Computed values

DFT (r2SCAN) gives RhIn2 (I4/mcm) (remark: doubtful) a density of states N(E) averaged over approximately EF ± 0.2 eV of 0.481 states/eV per atom, a free-carrier plasma energy averaged over all directions of 6.101 eV, an in-plane Drude plasma frequency of 6.673 eV, a free-carrier plasma energy in the c direction of 4.754 eV, a directionally averaged resistivity–mean free path product of 11.45 10⁻¹⁶ Ω m² and a resistivity–mean free path product in the basal plane of 9.298 10⁻¹⁶ Ω m².